According to PBE0-D3(BJ)//ωB97X-D3(BJ), the gas-phase dissociative ionization e⁻ + CoCp(CO)(SMe2) → CoCp(CO)⁺ + Me2S + 2 e⁻ (remark: not checked against measurements; the double hybrid and the other functionals disagree; a ground state's spin is unsure) has a thermochemical threshold at 0 K of 7.92 eV.
According to PBE0-D3(BJ)//ωB97X-D3(BJ), the product complex of the gas-phase silylation Co(acac)2 + Si2H6 → Co(SiH3)(acac) + SiH3OC(CH3)(CHC(CH3)(O)) (quartet; acac: acetylacetonate) (remark: not checked against measurements) has a H − H(separated reactants) at 298 K of 54.4 kJ mol⁻¹.
At the HISS level, hydrogen interstitial defect in amorphous In-Sn-Zn oxide of metal composition In:Sn:Zn = 4:1:1 (site-averaged) (remark: a learned potential made the glass; not checked against measurements) shows an energy below the CB edge at which the +1 and -1 charge states have equal formation energies (only the hydride counted for -1) of -0.99 eV.
According to RPBE, Zr substituting for Ni at the Σ9 (221)[1-10] symmetric tilt grain boundary in CsCl-type NiAl (1 Zr/(0.25 nm² GB), tension ⊥ GB, T = 0 K, fixed lateral cell, 56-site bicrystal, min. width 4.0 Å, GB–GB distance 14 Å, ε vs. clean bicrystal length, tension > 0) (remark: a lower structure of the boundary may exist; a rearranged structure's, as it has already given way in part) has a normal stress σ at a strain of 24% of 11.7 GPa.
At the HSE06 level, the Ge–Y complex (Ge_{Al}–Y_{Al}) in alpha-aluminum(III) oxide (R-3c, rhombohedral) (most stable geometry for each charge state) (remark: not checked against measurements) shows a V_rel (q = -1, EF = VBM) of 24.5 Å^3, a ΔV_rel (q = -1, EF = EC) of 16.3 Å^3, a strain derivative of the defect formation energy, dE_f/dε, for biaxial tension in the (001) plane, q = -1, EF at the VBM of -909 meV/%, a dE_f/dε for uniaxial stress ∥ [100] (ε > 0 in tension, q = -1, EF = E_VBM, min. over orientations) of -331 meV/% and a maximum strain derivative of the defect formation energy over orientations, uniaxial tension along [100], charge state -1, Fermi level at the VBM of -306 meV/%.
According to r2SCAN, solute Fe atoms in Ni₃Si (trinickel silicide) (Pm-3m, cubic) (chemical potentials bounded by the elemental phases or spontaneous vacancy formation, competing compounds not considered) (remark: not checked against measurements) has an activation energy for interstitial diffusion at equilibrium under Ni-rich conditions, referenced to the most stable site of 4.85 eV and an activation energy for interstitial diffusion at equilibrium under Si-rich conditions, referenced to the most stable site of 4.79 eV.
According to DD-r2SCAN, Al on Zn's site next to interstitial H in ZnTe (F-43m) (in its lowest form at each charge) (remark: not checked against measurements) has a P_min (q = 0), lowest principal value of the elastic dipole tensor Pij (P > 0 for expansion) of 0.3 eV, a second-largest principal component of the elastic dipole tensor for charge state 0 (positive if the defect expands the lattice) of 2.1 eV and a largest principal value of the elastic dipole tensor in charge state 0 (positive for lattice expansion) of 2.1 eV.
According to rev-vdW-DF2, Cl* on Si-terminated NiSi₂(111) with CH₃* preadsorbed at a coverage of 3.5 nm⁻² (1.15 nm² surface supercell) has a shortest interfacial Cl–Si bond, adsorbate Cl to surface Si of 2.13 Å.
At the ωB97M-V/C-PCM//B3LYP-D4 level, the aqueous cleavage of the Ge-Si bond of Ge(OH)2-Si on an edge of a ten-atom cage cut from silicon and capped with H, as on a (100) face, with Si elsewhere (a cluster model of SiGe) by HF (3 additional explicit water molecules, 1 M etchant, associative pathway, not the lowest path found) (remark: this method missed its lab check; ωB97M-V's barriers for Ge and SiGe are far above those from measured etch rates) shows a free energy of activation ΔG_act (25 °C, max. rise from reactants or any prior minimum) of 134.3 kJ mol⁻¹.
According to r2SCAN, Ba on Hf's site next to F on O's site in monoclinic HfO2 (P21/c) (charge -1, on the O site with 3 Hf at 2.04 to 2.14 Å) has a Bader effective charge of an individual O atom at a distance of 2.3 Å from the defect center of -1.35 e, a Bader effective charge of an individual O atom at a distance of 2.5 Å from the defect center of -1.29 e, a Bader effective charge of an individual O atom at a distance of 2.6 Å from the defect center of -1.28 e, a Bader effective charge of an individual Hf atom at a distance of 2.7 Å from the defect center of 2.65 e, a Bader effective charge of an individual O atom at a distance of 2.8 Å from the defect center of -1.35 e and a Bader effective charge of an individual O atom at a distance of 3.0 Å from the defect center of -1.31 e.
At the r2SCAN+rVV10 level, Mg/Si co-doped rocksalt Al₀.₆₇Sc₀.₃₃N with 2.08% Mg and 2.08% Si on the cation sites (fully relaxed, single Al₃₀Sc₁₆SiMgN₄₈ SQS) shows an effective coordination number of Al of 5.8, a mean Al bond length of 2.067 Å, an effective coordination number of Sc of 5.9, a mean Sc bond length of 2.162 Å, an effective coordination number of Mg of 5.9 and a mean Mg bond length of 2.151 Å.
According to r2SCAN, Cd substituting for Ti at the (11-21)[1-100] symmetric tilt grain boundary in hcp Ti (GB coverage: 1 Cd/(0.25 nm²), loading: tension along the GB normal, T: 0 K, lateral lattice: fixed, bicrystal: 36 sites, min. width: 5.1 Å, GB spacing: 13 Å) (remark: a lower structure of the boundary may exist; the cell's two boundaries interact; the boundary hardly binds this guest, so it's unlikely to reach this coverage; a lower magnetic state may have been missed) has a mean lateral stress at the peak normal stress (tension positive) of 8.8 GPa and an in-plane shear stress on the boundary at peak normal stress of 0.2 GPa.